Calculated properties

Compound, Case, Theory, Remark, a_iso for technetium-99 [MHz], Technetium-99 anisotropic hyperfine coupling b (A∥ = a + 2b) [MHz]
rutile GeO2, "Tc at the Ge position (TcGe), charge +1, spin 1, about C2h symmetry, nucleus: Tc with 6 O at 1.91 to 1.94 Å, part of the defect and with the most spin", DD-PBE0 on HSE06 geometries, "transition-metal guests' couplings missed their lab check; the ground state is unsure; the orbital term is left out, and may be large", -307, 59.7